DFT results

SiH₂I₂ on clean Co(0001), 1.19 intact molecules per nm² by rev-vdW-DF2 (remark: at best metastable, as a reacted form is lower in r2SCAN+rVV10) → shortest adsorbate–surface I–Co distance 2.66 Å
SiH₂I₂ on unpassivated CoSi₂(111), Si-Co-Si trilayer-terminated, 0.91 intact molecules per nm² by r2SCAN+rVV10 (remark: at best metastable, as a reacted form is lower in r2SCAN+rVV10) → shortest adsorbate–surface I–Co distance 2.68 Å, largest Δd(I-Si) on adsorption 0.100 Å, largest Δd(Si-H) on adsorption 0.003 Å